Computed values

Q: What does DFT-r2SCAN give for an O vacancy holding one H in amorphous InGaZnO4 of low density (5.53 g/cm³) (Fermi level at the conduction band minimum, against ½O2 and ½H2) (remark: a learned potential made the glass; not checked against measurements; some of its traps are shallow in r2SCAN, and may ionise in a larger cell)?
A: The standard deviation over sites of the formation energy (charge -1) is 0.43 eV.